First-principles data

With PW6B95-D3(BJ)//ωB97X-D3(BJ), we obtain for the gas-phase conversion of TaI5 to TaClI4 via protonolysis by HCl with release of HI (remark: the same calculation in ωB97M-V missed its lab check on transition metals' reaction enthalpies) a ΔHr(T = 298 K) of -10.9 kJ/mol.
Calculations on the gas-phase reaction Si(CH3)3(OC(CH3)(CHC(CH3)(O))) → Si(CH2)(CH3)(OC(CH3)(CHC(CH3)(O))) + CH4 with ωB97M(2)//PBE0-D3(BJ) (remark: not checked against measurements) yield a ΔHr(T = 298 K) of 138.5 kJ/mol.
With PW6B95-D3(BJ)//ωB97X-D3(BJ), we obtain for the gas-phase reaction Hf(CH3O)3Cp + Si(NH2)4 → Hf(NHSi(NH2)3)(CH3O)3 + CpH (second reactant: a molecular model of an amino group; surface modeled: silicon nitride) (remark: not checked against measurements; the new group bends back onto the metal, which a surface may not allow) a ΔHr(T = 298 K) of 36.8 kJ/mol.
With CCSD(T)//PBE0-D3(BJ), we obtain for the gas-phase reaction Ta(iPr)Cl4 → TaHCl4 + propene (remark: not checked against measurements) a 298 K reaction enthalpy of 108.9 kJ/mol.
With r²SCAN-D4//ωB97X-D3(BJ), we obtain for the gas-phase addition MoO2(acac)2 + HCl → MoO(acac)2(OH)Cl (acac: acetylacetonate) (remark: not checked against measurements) a ΔHr(T = 298 K) of -4.3 kJ/mol.
With rev-vdW-DF2//PBE0-D3(BJ), we obtain for the gas-phase reaction Al(CH3CH(CH2)CH3)2(dmap) → Al(dmap) + CH3CH(CH3)CH2CH2CH(CH3)CH3 (dmap: 1-dimethylamino-2-propoxide) (remark: not checked against measurements) a ΔHr(T = 298 K) of 122.6 kJ/mol.
Calculations on the gas-phase addition MoOCl3 + BH3 → MoH(BH2O)Cl3 with CCSD(T)//ωB97X-D3(BJ) (ωB97X-V for some structures) (remark: not checked against measurements) yield a ΔHr(T = 298 K) of -67.7 kJ/mol.
With PBE0-D3(BJ)//ωB97X-D3(BJ), we obtain for the gas-phase insertion Al(CH3CH(CH3)O)(CH3)2 + SiCl2 → Al(CH3CH(CH3)O)(SiCl2CH3)(CH3) a ΔHr(T = 298 K) of -172.0 kJ/mol.
Calculations on the gas-phase reaction Nb((CH3)3CN)(N(CH3)2)3 → Nb(CH3C(CH3)N)(N(CH3)2)3 + CH3 with r²SCAN-D4//PBE0-D3(BJ) (remark: not checked against measurements) yield a ΔHr(T = 298 K) of 245.5 kJ/mol.
Calculations on the gas-phase addition MoO2Cl2 + H2O → MoO(OH)2Cl2 with CCSD(T)//ωB97X-D3(BJ) (remark: not checked against measurements) yield a ΔHr(T = 298 K) of 20.6 kJ/mol.
With r²SCAN-D4//PBE0-D3(BJ), we obtain for the gas-phase reaction SiH3(NMe2) + H2O → SiH2(NMe2)(OH) + H2 a 298 K reaction enthalpy of -100.2 kJ/mol.
With PBE0-D3(BJ), we obtain for the gas-phase reaction W(NEtMe)5 → W(NHMe)(NEtMe)4 + C2H4 (remark: not checked against measurements) a 298 K reaction enthalpy of 82.7 kJ/mol and a reaction entropy at a temperature of 298 K and a pressure of 1 bar of 165 J/(mol K).
Calculations on the insertion MoO2I2(g) + SiCl2(g) → MoO2(SiCl2I)I(g) with r²SCAN-D4//ωB97X-D3(BJ) (remark: the same calculation in ωB97M-V missed its lab check on transition metals' reaction enthalpies; a species has a lower, rearranged form) yield a ΔHr(T = 298 K) of -107.7 kJ/mol.
Calculations on the gas-phase reaction Al(EtCp)Cl2 → Al(CH3)Cl2 + cyclo[C(CH2)CHCHCHCH] with r²SCAN-D4//PBE0-D3(BJ) (remark: not checked against measurements) yield a ΔHr(T = 298 K) of 157.4 kJ/mol.
Calculations on the gas-phase reaction ZrCl3(NHiPr) → ZrHCl3 + HN=CMe2 with CCSD(T)//PBE0-D3(BJ) (remark: not checked against measurements) yield a 298 K reaction enthalpy of 217.2 kJ/mol.
With r²SCAN-D4//PBE0-D3(BJ), we obtain for the gas-phase reaction ZnI2 → Zn + I2 (remark: not checked against measurements) a ΔHr(T = 298 K) of 287.5 kJ/mol.
With CCSD(T)//ωB97X-D3(BJ), we obtain for the gas-phase silylation reaction SiF4 + SiH4 → SiH3SiF3 + HF (remark: not checked against measurements) a ΔHr(T = 298 K) of 160.8 kJ/mol.
Calculations on the gas-phase ligand exchange Si(CH3)4 + AlCl3 → SiCl(CH3)3 + Al(CH3)Cl2 with PW6B95-D3(BJ)//ωB97X-D3(BJ) (remark: not checked against measurements) yield a ΔHr(T = 298 K) of 23.3 kJ/mol.
With PBE0-D3(BJ), we obtain for the gas-phase reaction TeH(vinyl) → TeH2 + C2H2 (remark: not checked against measurements) a 298 K reaction enthalpy of 160.2 kJ/mol and a reaction entropy at a temperature of 298 K and a pressure of 1 bar of 122 J/(mol K).
Calculations on the gas-phase reaction CH3C(CH2)NCCH2 → CH3CCH2 + CH2CN with RPBE//PBE0-D3(BJ) (remark: not checked against measurements) yield a ΔHr(T = 298 K) of 241.5 kJ/mol.
With ωB97M(2)//PBE0-D3(BJ), we obtain for the gas-phase reaction SnCl3(NEtMe) → SnHCl3 + MeN=CHMe (remark: not checked against measurements) a 298 K reaction enthalpy of 85.6 kJ/mol.
With CCSD(T)//ωB97X-D3(BJ), we obtain for the gas-phase oxidative addition CoCp(CO) + N2H4 → Co(NH2)2Cp(CO) (remark: the same calculation in ωB97M-V missed its lab check on transition metals' reaction enthalpies; a large T1 diagnostic) a ΔHr(T = 298 K) of -99.8 kJ/mol.
With PW6B95-D3(BJ)//ωB97X-D3(BJ), we obtain for gas-phase ligand exchange between BBr3 and Al(CH3)3 to form BBr2CH3 and Al(CH3)2Br (remark: not checked against measurements) a ΔHr(T = 298 K) of -123.4 kJ/mol.
With ωB97M-V//PBE0-D3(BJ), we obtain for the gas-phase reaction WOBr → WBr + O (remark: not checked against measurements) a ΔHr(T = 298 K) of 710.6 kJ/mol.
Calculations on the gas-phase reaction Si(CH3)3(N(CH3)2) + SiH(NH2)3 → SiH(CH3)3 + Si(NH2)3(N(CH3)2) (second reactant: a molecular model of a hydride on nitride; surface modeled: silicon nitride) with PBE0-D3(BJ)//ωB97X-D3(BJ) (remark: not checked against measurements) yield a ΔHr(T = 298 K) of -15.0 kJ/mol.
Calculations on the O-transfer channel of the gas-phase CuCl + N2O reaction leading to CuOCl + N2 with r²SCAN-D4//ωB97X-D3(BJ) (remark: the same calculation in ωB97M-V missed its lab check on transition metals' reaction enthalpies) yield a ΔHr(T = 298 K) of -68.4 kJ/mol.
With CCSD(T)//ωB97X-D3(BJ), we obtain for gas-phase ligand exchange between MoCl4 and AlH(CH3)2 to form MoHCl3 and Al(CH3)2Cl (remark: not checked against measurements) a ΔHr(T = 298 K) of -71.9 kJ/mol.
With r²SCAN-D4//PBE0-D3(BJ), we obtain for the gas-phase reaction PH2(NEtMe) → PH3 + MeN=CHMe (remark: not checked against measurements) a 298 K reaction enthalpy of 54.9 kJ/mol.
Calculations on the gas-phase reaction CH3C(CH2)CCH → CH2CCCH + CH3 with optB88-vdW//PBE0-D3(BJ) yield a ΔHr(T = 298 K) of 347.2 kJ/mol.
With r²SCAN-D4//ωB97X-D3(BJ), we obtain for PtCl2(CO)2 + CH3OH → PtH(CH3O)Cl2(CO)2 (gas phase, oxidative addition) (remark: the same calculation in ωB97M-V missed its lab check on transition metals' reaction enthalpies) a ΔHr(T = 298 K) of 165.9 kJ/mol.
Calculations on the gas-phase protolysis NbI5 + HCOOH → Nb(HCOO)I4 + HI with PW6B95-D3(BJ)//ωB97X-D3(BJ) (remark: the same calculation in ωB97M-V missed its lab check on transition metals' reaction enthalpies) yield a ΔHr(T = 298 K) of -1.7 kJ/mol.
With ωB97M-V//PBE0-D3(BJ), we obtain for the gas-phase reaction RuCpEt(CO)2 + H2 → RuCpH(CO)2 + C2H6 (remark: not checked against measurements) a 298 K reaction enthalpy of -84.3 kJ/mol, a G(products) − G(reactants) at 298 K and 1 bar of -94 kJ/mol, a G(products) − G(reactants) at 500 K and 1 bar of -101 kJ/mol and a G(products) − G(reactants) at 700 K and 1 bar of -107 kJ/mol.